DFT results

We ran HSE06 (partly with r²SCAN force constants) + T-matrix and Boltzmann transport on a tantalum dopant on an indium site (Ta_In) in ZnInGaO4 (space group No. 160) (ordered host, 1×10²⁰ defects per cm³ in charge state +2, excluding free-carrier scattering) (remark: the same calculation in r2SCAN missed its lab check on dopants that give free carriers; the defect's scattering is probably a little low; the real, disordered material conducts heat much less well) and found that its mean phonon-defect scattering rate τ⁻¹ at 1 THz from the force-constant perturbation V_K alone is 0.24 ns⁻¹, its mean phonon-defect scattering rate τ⁻¹ at 1.5 THz from the force-constant perturbation V_K alone is 1.6 ns⁻¹ and its mean phonon-defect scattering rate τ⁻¹ at 2 THz from the force-constant perturbation V_K alone is 29 ns⁻¹.
When the first transition state in the aqueous cleavage of the Sn-O bond of Sn(OH)3-OGa(OH)2(H2O) (a cluster model of an oxide of In, Ga, Zn or Sn, such as IGZO or ITO) by HCl (3 further explicit waters, etchant at 1 mol/L, its parts already together, a path on which the metal first binds the new group; at this point: Sn-Cl forms) is calculated with ωB97M-V/SMD//B3LYP-D4, the Sn-O Wiberg bond order (bond to the leaving group) is 0.39, the net atomic charge of the leaving O from IAO population analysis is -0.83 e and the Wiberg bond index of the forming Sn–Cl bond is 0.14.
When a single Nb adatom at a close-packed step of fcc Co(100) is calculated with RPBE (remark: the same calculation in r2SCAN+rVV10 missed its lab check on metal adatoms; the adatom is metastable, as it's lower once it enters or rearranges the surface), the atomic adsorption energy at the ascending step edge, relative to the free atom (negative if bound) is -5.845 eV.
We ran DFT (PBEsol) on a single W adatom on Cu(111) with Mo in a quarter of its top layer (remark: the added element's arrangement is assumed) and found that its nearest-neighbour distance to Mo at the saddle point for the most facile hop is 2.13 Å, its Δz from the clean surface's topmost atom, at the saddle point of the hop with the lowest activation energy is 1.60 Å, its QTAIM (Bader) charge at the saddle point of the lowest-barrier hop is 0.22 e and its absolute Hirshfeld spin moment of the adatom at the saddle point of the easiest hop is 0.05 μB.
We ran r2SCAN meta-GGA on an O atom (bonded to 3 In and 1 Zn; 3.80 Å from the defect) at interstitial H (charge +1; as a hydroxyl; nearest metals In at 2.4 Å, Zn at 2.5 Å, In at 2.6 Å, In at 2.7 Å and In at 3.0 Å) in amorphous In-Ga-Zn oxide (In:Ga:Zn = 5:1:6) (remark: not checked against measurements; a learned potential made the glass; without the cell's charged background, about 0.2 eV higher per unit of positive charge; with the core hole its sign may differ) and found that its O 1s binding energy shift without final-state effects, relative to the O average in the defect-free film is -0.25 eV and its initial-state ΔBE(O 1s) vs. the same atom without the defect is 0.00 eV.
When the ALD surface step RhCl(PF3)2* + B* → Rh(PF3)2* + BCl* on Rh(111) with 23.5 nm⁻² of preadsorbed B (surface cell area 1.57 nm²) is calculated with harmonic transition-state theory on optB88-vdW//rev-vdW-DF2 (remark: the same calculation in rev-vdW-DF2 missed its lab check on clean surfaces' barriers; the surface itself rearranges; a bond is so stretched that an adsorbate may be little more than its pieces; the layer rearranges into a higher form than its reference, and a lower one may exist; it may split as it lands; the layer has a lower arrangement that the search missed; the barrier may be far too high, as the path may not begin at the reactant's lowest pose; the search may have missed a lower arrangement of the layer; may be too fast, as any rise to the separated fragments isn't counted), the log10 of the forward reaction rate per site in s⁻¹ at unit coverages and 200 °C is -2.6, the log10 of the forward reaction rate per site in s⁻¹ at unit coverages and 300 °C is 0.1 and the log10 of the forward reaction rate per site in s⁻¹ at unit coverages and 400 °C is 1.9.
When Ge–O scission by OH⁻(aq) in the Ge(OH)3-OSiH3 cluster representing the oxide of SiGe (microsolvated by 4 extra waters, 1 mol/L etchant, associative route) is calculated with ωB97M-V/C-PCM//B3LYP-D4 (remark: this method missed its lab check; the change with temperature is unreliable), the log₁₀(k_TST/s⁻¹) per bond (80 °C, [etchant] = 1 M) is 8.7.
We ran rev-vdW-DF2 on *Al(CH3CH(CH2)CH3)3Cl → *Al(CH3CH(CH2)CH3)2Cl + *CH3CH(CH2)CH3 on RuAl(110) (Al/Ru termination) (remark: a lower path, on which other bonds change too, may exist) and found that its d(Al–C) at the transition state for the bond being cleaved is 2.30 Å, its magnitude of the TS imaginary frequency with the slab atoms held fixed is 394 cm^-1, its Bader charge on the adsorbate in the transition state (net) is -0.40 e and its zero-point energy contribution to the forward activation barrier is -0.06 eV.
We ran r2SCAN meta-GGA on a Ga atom (bonded to 4 O; to 5 O without the defect; 3.68 Å from the defect) at an O vacancy (charge +2; the missing O was bonded to 1 In and 2 Ga; nearest metals Ga at 2.1 Å, Ga at 2.3 Å, In at 2.4 Å, Ga at 3.1 Å and Ga at 3.2 Å) in amorphous In-Ga oxide (In:Ga = 1:5) (remark: such values missed their lab check; a learned potential made the glass; includes a lasting rearrangement of the glass) and found that its gallium-71 quadrupolar coupling C_Q is 19.5 MHz and its η (EFG) is 0.29.
When the reaction C2* → 2 C* on Si-terminated HfSi(210) (axes b < c < a) is calculated with harmonic transition-state theory on optB88-vdW//rev-vdW-DF2 (remark: the same calculation in rev-vdW-DF2 missed its lab check on barriers; the surface itself rearranges; the saddle has no imaginary mode on a rigid slab), the base-10 logarithm of the per-site reverse rate constant in s⁻¹ at 300 °C and unit coverages is 6.1.
When reacted H2S (split into SH (on Si) and H (on Si)) on clean Si(111)(2×2), adatom–rest-atom model (θ = 0.65 nm⁻²) is calculated with r²SCAN on r²SCAN+rVV10 geometries (remark: the real surface's full reconstruction is left out; other products may be lower), the adsorbate-induced vacuum level shift relative to the adsorbate-free surface is -0.04 eV.
When Cr on Mo's site beside an adatom of H in free-standing monolayer 2H-MoTe2 is calculated with r²SCAN+rVV10 with spin–orbit coupling (remark: the same atoms are lower as another defect; such values missed their lab check), the (1-/2-) defect level above the top of the valence band is 1.39 eV, the (1-/2-) defect level below the bottom of the conduction band is -0.35 eV and the defect level ε(-1/-2) with respect to the vacuum level is -3.56 eV.
When a Ti atom (bonded to 2 O at 1.92 to 2.06 Å, 4 N at 2.01 to 2.64 Å and 1 C at 2.08 Å; bonded to the added C; 0.4 Å outside the electrode's outer plane) at C on N's site (in the electrode's outer plane) in a stack of monoclinic ZrO2(010) between TiN(001) electrodes with 5.5 more O per nm² is calculated with PBEsol ΔSCF on r²SCAN geometries (remark: atoms' shifts narrowly missed their lab check; one small model of the interface), the Ti 2p3/2 BE (vs. E_F, calibrated to one measured line) is 456.50 eV, the Ti 2p core-level shift relative to the mean binding energy inside the defect-free electrode is 1.02 eV, the initial-state (IS) core-level shift ΔE_IS of Ti 2p, with the mean binding energy inside the electrode of the defect-free system taken as zero is 0.70 eV and the Ti 2p BE shift due to core-hole screening, relative to the mean line inside the electrode with the defect absent is 0.32 eV.
When Be on Al's site next to Zr on Al's site in wurtzite AlN (space group P63mc) (charge 0) is calculated with r2SCAN meta-GGA, the Bader partial charge q on one aluminum atom lying 3.7 Å from the defect center is 2.39 e, the Al Bader charge (mean of 2 atoms, 4.0 Å from defect centre) is 2.40 e and the Al Bader charge (mean of 2 atoms, 4.3 Å from defect centre) is 2.40 e.
When a manganese dopant on a silicon site (Mn_Si) in sinoite (Si2N2O) (charge 0, spin 3/2, about C1 symmetry, nucleus: Si with 1 O at 1.62 Å and 3 N at 1.72 to 1.73 Å, 2.97 Å from the atom with the most spin) is calculated with HSE06 hybrid DFT, the Voronoi atomic spin population ρ is 0.007 electrons, the integrated s spin density inside the atomic PAW sphere is 0.002 electrons, the p contribution to the site's PAW-sphere spin magnetisation is 0.004 electrons and the d contribution to the site's PAW-sphere spin magnetisation is 0.001 electrons.
When the fluorine-indium pair (F_O–In_Hf) in baddeleyite-type HfO2 (charge +1, spin 1/2, on the O site with 3 Hf at a mean 2.08 Å, about C1 symmetry, nucleus: F with 2 Hf at 2.13 to 2.15 Å and 1 In at 2.38 Å, part of the defect, 2.8 Å from the atom with the most spin) is calculated with HSE06 hybrid DFT, the Voronoi atomic spin population ρ is 0.000 electrons and the p contribution to the site's PAW-sphere spin magnetisation is 0.001 electrons.
When CoCp2 adsorbed on bare β-Ga2O3(010) (coverage 0.73 per nm², reacted: split into CoC5H5 (on O) and C5H5 (on Ga), 5 Co-C bonds opened) is calculated with RPBE-D3//r²SCAN+rVV10 (remark: not checked against measurements; the surface is metastable, as it has a lower form; other products may be lower), the energy of reactive adsorption from the gas phase, negative for exothermic adsorption is -1.87 eV.
We ran TASK on r²SCAN geometries on Al_Cd-doped wurtzite CdS (P63mc, 2.78% of Cd sites, 5.5×10²⁰ cm⁻³) (non-SOC calculation, ordered array of charge-neutral dopants, undoped r2SCAN+rVV10 cell parameters) (remark: the same calculation in HSE06 missed its lab check) and found that its computed band gap change of the undoped host at the same electron concentration in a jellium background is -0.049 eV, its optical bandgap increase of the undoped host with as many excess electrons in a homogeneous neutralizing background is 0.926 eV, its conductivity effective mass of the undoped host with an equal electron concentration in jellium is 0.394 mₑ and its Drude plasma frequency of the pristine host with the same electron concentration and a uniform compensating background is 1.39 eV.
When substitutional Mo at the Si site 5.0 Å below the Si/Ti-terminated TiSi(210) surface (cell axes ordered b < c < a) is calculated with rev-vdW-DF2, the height h of Mo above the top atoms of the bare surface is -4.72 Å, the off-center displacement of Mo is 0.40 Å, the shortest Mo–Ti distance is 2.50 Å, the shortest Mo–Si distance is 2.54 Å, the partial charge on Mo from Bader analysis is -0.79 e and the Δr_max (host atoms) is 0.32 Å.
We ran r2SCAN meta-GGA on CdTe (space group No. 216) (compressed along the [111] axis, cell otherwise free to relax) (remark: past the first instability in r2SCAN) and found that its shortest Cd–Te bond length at peak stress among bonds present in the unstrained crystal is 2.86 Å and its d_max(Cd–Te) at peak stress over pairs that are neighbors at zero strain is 2.92 Å.
We ran PBEsol ΔSCF on HSE06 geometries on an N atom (bonded to 3 Si at 1.73 to 1.74 Å; 2.8 Å from the defect's centre; 3.7 Å into the amorphous Si3N4 from the other interface) at an N vacancy (charge 0; spin moment 1 μB; 4.3 Å into the amorphous Si3N4 from the interface) in a stack of Si(001)–Si3N4 interface (remark: atoms' shifts narrowly missed their lab check; one small model of the interface) and found that its initial-state part of ΔE_B(N 1s) w.r.t. the mean E_B of interior sites in amorphous Si3N4 with the defect absent is 0.24 eV and its core-hole screening part of the nitrogen 1s XPS peak shift from the mean position inside the defect-free amorphous Si3N4 layer is -0.19 eV.
We ran harmonic transition-state theory on r²SCAN+rVV10//rev-vdW-DF2 on the reaction MoO2Cl2* → MoO2Cl* + Cl* on Si-terminated tetragonal MoSi2(112) precovered with 7.3 H per nm² (1.24 nm² cell) (remark: the same calculation in rev-vdW-DF2 missed its lab check on clean surfaces' barriers; the surface itself rearranges; the layer rearranges into a higher form than its reference, and a lower one may exist; an adsorbed state may be short-lived; it may split as it lands; may be too fast, as any rise to the separated fragments isn't counted) and found that its log10 of the rate constant of the forward reaction in s⁻¹ at 200 °C is 10.3, its log10 of the rate constant of the forward reaction in s⁻¹ at 300 °C is 10.7 and its log10 of the rate constant of the forward reaction in s⁻¹ at 400 °C is 11.0.
When the tantalum-hydrogen pair (Ta_Zr–H_i) in m-ZrO2 (charge +1, spin 1/2, about C1 symmetry, nucleus: Zr with 7 O at 2.05 to 2.28 Å, 3.43 Å from the atom with the most spin) is calculated with DD-PBE0 on HSE06 geometries (remark: hardly checked against measurements for such a metal; this charge is never the stable one; the isotropic part is numerically unsure by about 3 MHz; the isotropic part lacks core polarization), the isotropic ⁹¹Zr HFCC is -4.50 MHz.
We ran r²SCAN+rVV10 on initially clean InP(110) after adsorption of 16.3 O atoms per nm² (1.47 nm² surface cell) (remark: a rebuilt layer, which a real surface needn't reach) and found that its mean Bader charge before the modification, lifted surface In bonded to 4 O of the added atoms is 0.87 e and its final mean Bader charge on lifted surface In with 4 bonds to added O is 2.04 e.